Calculated properties

Crystal	Symmetry	Theory	Result
Na2RuI6 (sodium ruthenium iodide)	#148	r²SCAN+rVV10	ΔHf -0.9 eV atom⁻¹
CuScBiCrO6	#8	r2SCAN	ΔHf -2.0 eV atom⁻¹
AuInSn2 intermetallic	#99	PBEsol	bulk elastic modulus 66 GPa
Ti2FeIr2PdAl2	#115	PBEsol+DMFT	long-time d-shell moment in the paramagnet (maximum over sites) 0.665 μ_B; instantaneous d-shell moment (maximum over sites) 1.786 μ_B; ratio of the quasiparticle effective mass to the band mass 1.569